gaseous SnH(OMe)2 (name: hydridodimethoxotin) was studied in ωB97M-V//ωB97X-D3(BJ), where its Sn 5p AO contribution to the excess-electron MO (optimized anion) equals 51 %, its Sn 5s AO contribution to the excess-electron MO (optimized anion) equals 24 %, its H 1s AO contribution to the excess-electron MO (optimized anion) equals 16 %, its O 2p AO contribution to the excess-electron MO (optimized anion) equals 5 % and its rms radius of the added electron's orbital at the anion equilibrium geometry equals 1.9 Å. Within r2SCAN+rVV10, a 5-layer stack of WSe2 in AbA BcB CbC AcA CaC stacking (stacking listed bottom to top, anions in uppercase) (remark: not checked against measurements) is found to have a site-averaged electrostatic potential difference φ_2 − φ_1 (layers indexed bottom to top) of -39.4 mV, a number of electrons transferred per unit area from layer 1 to layer 2 above it of 1.33 ×10¹² cm⁻², a site-averaged electrostatic potential difference φ_3 − φ_2 (layers indexed bottom to top) of 0.2 mV, a number of electrons transferred per unit area from layer 2 to layer 3 above it of 0.00 ×10¹² cm⁻², a site-averaged electrostatic potential difference φ_4 − φ_3 (layers indexed bottom to top) of 47.1 mV and a number of electrons transferred per unit area from layer 3 to layer 4 above it of -1.44 ×10¹² cm⁻². Within DD-PBE0 on HSE06 geometries, a V$_\text{Hf}$ center in ordered Hf$_{0.5}$Zr$_{0.5}$O$_{2}$ (space group Pc) (polar orthorhombic phase, Hf and Zr in alternate (001) planes, charge -1, spin 1/2, about C1 symmetry, nucleus: Zr with 7 O at 2.07 to 2.42 Å, 3.26 Å from the atom with the most spin) (remark: the state is in doubt; the isotropic part lacks core polarization) is found to have an axial hyperfine parameter b of ⁹¹Zr (defined by A∥ = a + 2b) of 0.09 MHz. Within HSE06 on r2SCAN geometries, an O atom (bonded to 3 Ga; 2.53 Å from the defect) at an O vacancy holding one H (charge +1; as H on metal; the missing O was bonded to 3 Ga; nearest metals Ga at 1.8 Å, Ga at 1.9 Å, Ga at 2.4 Å, Ga at 3.3 Å and Ga at 3.6 Å) in non-crystalline Ga$_{2}$O$_{3}$ (remark: such values missed their lab check; a learned potential made the glass) is found to have a ¹⁷O quadrupolar coupling constant C_Q of 6.68 MHz. the Lu-Pd-Ga compound LuPdGa$_{2}$ (space group Cmcm) (r2SCAN-relaxed structure, a < c < b) was studied in HSE06, where its ballistic-limit conductance per cross-sectional area, current crossing the (111) plane equals 0.514 ×10¹⁵ S/m². Within r2SCAN-D4//ωB97X-D3(BJ), the gas-phase dissociative electron attachment e⁻ + GeH2(OMe) → GeH(OMe) + H⁻ (remark: not checked against measurements) is found to have a reaction threshold energy from thermochemistry at 0 K of 1.21 eV. the surface reaction CH$_{3}$CH_ads → CH$_{3}$_ads + CH_ads at the Al/Ni-terminated (110) surface of NiAl was studied in RPBE//rev-vdW-DF2 (remark: not checked against measurements), where its ΔE$_{r}$ (each adsorbed species calculated separately) equals 0.18 eV. Within r2SCAN+rVV10, W(NtBu)2(NMe2)2 adsorbed on amorphous Si3N4 with 4.3 NH2 and 4.3 NH per nm² (associative (non-dissociative) adsorption at 0.43 nm⁻²) (remark: partly dissociated, with a bond stretched by over 18%; one small patch, and a learned potential made the glass; the surface is metastable, as it has a lower form; a bond of the surface opens) is found to have a shortest adsorbate–surface W–N distance of 2.27 Å, a shortest adsorbate–surface N–Si distance of 1.83 Å, a largest adsorption-induced change in W-N bond length of 0.373 Å and a largest adsorption-induced change in C-N bond length of 0.035 Å. Within a mean-field microkinetic model on rev-vdW-DF2 (worse than guessing on published processes), thermal ALD of Ru on Ru(0001) from Ru(CH2CHCHCH2)(CO)3, then O2, then H2 (doses: 10 Pa for 2 s then 100 Pa for 10 s then 100 Pa for 10 s, with 5 s purges) (remark: this model missed its lab check; the precursor already loosens a ligand as it lands; the model has no sink for the precursor's carbon, so any that stays limits growth; no sign that the precursor is stable; rests on which adsorbates are assumed to crowd each other; the precursor may go on decomposing, so the real window may end far lower; the film may be impure) is found to have a maximum deposition temperature within the ALD window, scanned from 50 to 400 °C of 400 °C. the reaction CH3CHCHC* → CH3CCHC* + H* on Al-terminated θ-CuAl2(001) was studied in rev-vdW-DF2 (remark: not checked against measurements; the surface itself rearranges), where its ΔE$_{r}$ (each adsorbed species calculated separately) equals 0.50 eV. Within r²SCAN, H_i in a-InGaZnO$_{4}$ (quench rate 3 K/ps) (168-atom cell, configuration 4, Fermi energy at the conduction band edge, ½H$_{2}$ reference) (remark: a learned potential made the glass; not checked against measurements) is found to have a lowest defect formation energy over all sites, charge state +1 of -1.10 eV and a defect formation energy at the lowest-energy site (q = -1, only the hydride counted for q = -1) of 1.10 eV. Ag (space group Fm-3m) (in shear on (001) along [100], other stresses relaxed) was studied in RPBE, where its shear component of the Cauchy stress at an imposed shear strain of 14% equals 2.08 GPa. wurtzite GaN with Lu on 8.33% of the cation sites (stress-free, one quasi-random Ga44Lu4N48 cell, single domain) was studied in HSE06 (remark: not checked against measurements), where its C11 equals 333 GPa, its C12 equals 133 GPa, its C13 equals 107 GPa, its C33 equals 339 GPa and its C44 equals 92 GPa. CHNH$_{2}$ adsorbed on the NiSi (010) facet terminated by nickel and silicon (b axis shortest, c axis longest) was studied in optB88-vdW//rev-vdW-DF2 (remark: the same calculation in rev-vdW-DF2 missed its lab check), where its ΔE$_{form}$ with CH$_{4}$, NH$_{3}$ and H$_{2}$ gases as the energy reference equals 0.42 eV. Si_Ru-V_Ru pair in Ru$_{2}$Si (ruthenium silicide) (space group Pnma) was studied in r2SCAN + transition-state theory with r2SCAN vibrations (remark: this method missed its lab check on diffusion in compounds; a lower path may exist), where its lg D of the migrating defect in the [001] direction (c axis), D in cm² s⁻¹, 300 °C equals -15.2. the gas-phase dissociative ionization e⁻ + CoO(OH)2 → CoO(OH) + OH⁺ + 2 e⁻ was studied in CCSD(T)//ωB97X-D3(BJ) (remark: not checked against measurements; some of this molecule's thresholds have a large triples correction), where its reaction threshold energy from thermochemistry at 0 K equals 15.34 eV.